Simulation summary

formula & symmetry & case & theory & remark & result \\
\hline
monoclinic ZrO2 & P21/c & C on O's site next to interstitial F & r2SCAN & C_O–F_i(+2) can rearrange into a lower defect; C_O–F_i can rearrange into a lower defect & metastable (2+/1+) level relative to the valence band maximum 2.50 eV \\
LiZn(CO3)(OH) & Pmn21 & interstitial H & DD-RSH-CAM & - & (1+/1-) level relative to the valence band maximum 6.08 eV; (1+/1-) level's depth below the conduction band minimum 2.95 eV \\
bismoclite (BiOCl) & - & native O interstitial (O(i)) & HSE06 & - & (1+/0) level relative to the valence band maximum 0.54 eV; (1+/0) level's depth below the conduction band minimum 3.04 eV; (0/2-) level relative to the valence band maximum 2.66 eV; (0/2-) level's depth below the conduction band minimum 0.92 eV \\
zinc blende ZnS & - & interstitial B diffusion, charge state -1 & CCSD(T) embedded in RPA+ & this method missed its lab check & migration energy for three-dimensional diffusion 0.70 eV \\
La0.5Y0.5B4 & No. 127 & disordered solid solution & r2SCAN & - & enthalpy of mixing 8.0 meV/atom; enthalpic interaction parameter 0.160 eV per shared site; calculated density 4.88 g/cm³; relative volume deviation from Vegard's law 0.2 % \\
calcium gallium nitride Ca6GaN5 & No. 193 & O-for-N substitution (O(N)), 4d position, fractional coordinates 1/3, 2/3, 0, growth conditions that best promote this defect & r2SCAN with HSE06 band edges & - & formation energy E_f of the defect with charge +1 for a Fermi level at the top of the valence band -1.35 eV; formation energy E_f of the defect with charge 0 for a Fermi level at the top of the valence band 0.25 eV \\
Al2CS & I-42d & S on Al's site & HSE06 & - & (2+/1+) level relative to the valence band maximum 0.22 eV; (2+/1+) level's depth below the conduction band minimum 2.30 eV; (1+/0) level relative to the valence band maximum 1.00 eV; (1+/0) level's depth below the conduction band minimum 1.52 eV; (0/1-) level relative to the valence band maximum 1.77 eV; (0/1-) level's depth below the conduction band minimum 0.75 eV \\
NiAs-type ScTe & P63/mmc & neutral Te vacancy, Te-rich & r2SCAN+rVV10 & - & formation energy 4.45 eV \\
CuTi(PO4)2 & No. 11 & (010) face, terminated by O over O and CuTiP2O4 & r2SCAN & - & E_surf 0.43 J/m2 \\
silver copper tin selenide Ag2CuSnSe4 & No. 82 & (101) face, terminated by Se over Cu, Se and Sn and, on the other side, terminated by Ag over Se & r2SCAN+rVV10 & - & surface energy γ̄ (mean of top and bottom surfaces) 0.47 J/m2; mean tensile surface stress averaged over in-plane directions 0.1 N/m \\
low-temperature monoclinic BaBiO3 & No. 14 & H at an interstitial site (H(i)), at the chemical potential limit most favorable to the defect & r2SCAN with HSE06 band edges & further charges may be stable & midgap formation energy 0.70 eV \\
Ta4SiC2 & Cmcm & (100) surface, ending in Ta4SiC2 over Ta4SiC2 & r2SCAN & - & outward relaxation of surface C atoms relative to the slab center -0.13 angstrom; outward relaxation of surface Si atoms relative to the slab center 0.28 angstrom \\